Simulation summary

| Formula | Space group | Case | Theory | Result |
|---|---|---|---|---|
| ZrTaNb4N6 | P-6m2 | - | DFT-LDA | density of states N(E) averaged over approximately E_F ± 0.4 eV 0.257 states/eV per atom |
| TaF4 | I4/mmm | -1% biaxial strain parallel to (001) | r²SCAN+D3(BJ) | ε_zz (z normal to the (001) plane) -0.153 % |